DFT results

Crystal  Space group  System  Functional  Energy in PBE above the lower structure in its try's report [meV per atom]
NiAs-type rhodium monotelluride  -  compare: structure  PBE against the same structure  54
Mg3In  Fm-3m  compare: structure  PBE against the same structure  46
rock-salt scandium monosulfide  Fm-3m  compare: structure  PBE against the same structure  19
CaNiN  P4/mmm  compare: structure  PBE against the same structure  32